Calculated properties

compound; symmetry; system; observed; method; result
ordered Sc0.5Ga0.5N; R3m, rhombohedral; constrained to the ScInN2 lattice; -; PBE; "lowest optical phonon frequency at Γ (imaginary shown as negative) 134.8 cm^-1; mean clamped-ion dielectric constant 7.484; mean long-wavelength refractive index 2.736"
AlMnO6Sr2; P4/mmm, tetragonal; -; -; SevenNet-l3i5 (machine-learned potential); lowest optical phonon frequency at Γ (imaginary shown as negative) 109.0 cm^-1
NiAs-type titanium monosulphide; -; under biaxial strain of +1.5% in the (0001) plane; -; LDA; lowest optical phonon frequency at Γ (imaginary shown as negative) 258.2 cm^-1
ordered AlP0.8Sb0.2; Imm2, orthorhombic; -; -; GFN1-xTB (tight binding); lowest optical phonon frequency at Γ (imaginary shown as negative) 39.85 cm^-1
AsSbZn3; Pm-3m, cubic; -; -; PBEsol; lowest optical phonon frequency at Γ (imaginary shown as negative) -115.0 cm^-1
ordered Hg0.5Zn0.5Te; P6_3mc, hexagonal; -; -; MACE-MPA-0 (machine-learned potential); lowest optical phonon frequency at Γ (imaginary shown as negative) 22.00 cm^-1
Sb2S3; C2/m; +1.5% biaxial strain in the (001) plane; "unstrained Sb2S3 (Pnma): electronic permittivity 9.5 (along c, 320 K, infrared reflectance); unstrained Sb2S3 (amorphous): refractive index 2.943 (at 800 nm, ellipsometry)"; r2SCAN+D3(BJ); "lowest optical phonon frequency at Γ (imaginary shown as negative) 32.04 cm^-1; mean clamped-ion dielectric constant 9.464; mean long-wavelength refractive index 3.076"
TaNbC2; P-6; on the lattice of TaNbN2; -; PET-MAD-S 1.6 (machine-learned potential); lowest optical phonon frequency at Γ (imaginary shown as negative) 139.9 cm^-1
Al2O3; R3m; +2.4% uniaxial strain along [0001]; -; PW91; lowest optical phonon frequency at Γ (imaginary shown as negative) 192.2 cm^-1
MoS2Te2W; P-6m2, hexagonal; under biaxial strain of +0.8% in the (0001) plane; -; r2SCAN+rVV10; lowest optical phonon frequency at Γ (imaginary shown as negative) 27.91 cm^-1
ordered Cd0.25Zn0.75O; P3m1, trigonal; ε_[0001] = +1.5%, uniaxial; -; PET-OMAD-S+D3(BJ) (machine-learned potential); lowest optical phonon frequency at Γ (imaginary shown as negative) 41.05 cm^-1
Ba2LaO6Ta; R-3, rhombohedral; under biaxial strain of +1.5% in the (0001) plane; -; r2SCAN; lowest optical phonon frequency at Γ (imaginary shown as negative) 62.76 cm^-1
wurtzite InSb; P63mc; +1.6% uniaxial strain along [1-100]; -; PBE; lowest optical phonon frequency at Γ (imaginary shown as negative) 30.79 cm^-1
Fe2NiPt; Pmm2, orthorhombic; -; -; EAM (force field); lowest optical phonon frequency at Γ (imaginary shown as negative) 71.81 cm^-1
magnesium germanium nitride (MgGeN2); R3m, rhombohedral; -; -; revPBE+D3(BJ); lowest optical phonon frequency at Γ (imaginary shown as negative) 143.8 cm^-1
Al5As2Sb3; I-4m2; +1% biaxial strain in the (001) plane; -; PBEsol; lowest optical phonon frequency at Γ (imaginary shown as negative) 53.58 cm^-1